First-principles data

CuBaAs in #187; DFT (r2SCAN); shear modulus (Hill average) 37.17 GPa; Young's modulus (Hill average) 91.59 GPa; elastic constant C11 119.3 GPa; elastic constant C12 35.38 GPa; elastic constant C13 25.49 GPa
AgCu3Tl4S4 in #121; hybrid DFT (HSE06) (remark: doubtful: it includes the strain energy of another functional's geometry); energy of mixing from TlCuS and TlAgS in the P4/nmm structure 16.62 meV/atom
AuTi4SiC2 in #187; DFT-PBEsol; shear modulus (Hill average) 95.13 GPa; Young's modulus (Hill average) 241.9 GPa; elastic constant C11 301.6 GPa; elastic constant C12 117.6 GPa; elastic constant C13 102.6 GPa; elastic constant C33 341.6 GPa
GeSi3C3Sn in R3m; PET-OMAD-S (machine-learned potential) (remark: without LO-TO splitting); highest zone-center phonon frequency 810 cm-1